Simulation summary

MoIr2Al in P4/mmm, (110) surface, 4.0 Å film
functional: WC
density of states within about 0.2 eV of the Fermi level: 0.954 states/eV per atom

monoclinic In2Ge2O7, indium-site ruthenium, 1 out of 6
functional: r²SCAN
substitution energy: 3.38 eV